Simulation summary

clean (10-10)-oriented GaN surface, Si atom (bonded to 3 H and N) of intact adsorbed SiH3(NiPr2), coverage 1.01 per nm² / PBEsol ΔSCF on r2SCAN+rVV10 geometries (remark: not checked against measurements; at best metastable, as a reacted form is lower) / Si 2p3/2 CLS (reference: Si bonded to 3 H and N in SiH$_3$(NiPr$_2$) gas) 0.15 eV
single H atom inserted into amorphous Ti$_{42}$C$_{17}$N$_{41}$, in one cell, at the most stable site, with nearby atoms C 1.10, N 2.11, N 2.48 Å away / r²SCAN (remark: a learned potential made the glass) / wavenumber of the lowest of three localised hydrogen modes in a rigid host 744 cm-1 / second-highest of the three vibrational frequencies of H in the frozen host 1177 cm-1 / frequency of the highest of three localized H vibrations with the host held fixed 2829 cm-1
(110) facet of MgF$_2$, ligand transfer F* + Al(C2H5)3 → C2H5* + AlF(C2H5)2, which hands C2H5 to a top Mg atom (originally bonded to 5 F), 1.58 nm² cell / HSE06-D3(BJ)//r2SCAN+rVV10 (remark: r2SCAN+rVV10 missed its lab check on barriers; a higher saddle may lie on the way; a lower path may exist) / activation barrier relative to the adsorbed state 1.31 eV / saddle-point energy relative to the separated reactants -0.54 eV / transition-state energy relative to the adsorbed products 0.56 eV / overall activation energy with desorption included, taken as the largest climb from any state to a later one 3.48 eV
a single Ta adatom on bare CoSi2(111), ending in a Si-Co-Si trilayer / RPBE (remark: the same calculation in r2SCAN+rVV10 missed its lab check on barriers) / adatom migration barrier for hopping in the most favorable direction 2.333 eV